DFT results

trigonal Ga2AlP3 in P3m1, +3.6% shear strain between [11-20] and [1-100] by DFT (PBE) → hole mass (harmonic mean over directions) 0.247 m_e, energy relative to the unstrained cell 4.582 meV/atom, shear stress 1.943 GPa